Simulation summary

Ba24LiN8F23 (space group No. 8) by r2SCANh => E_form -2.77 eV/atom
Bi2Te2S (space group No. 165) by rev-vdW-DF2 => E_form -0.29 eV/atom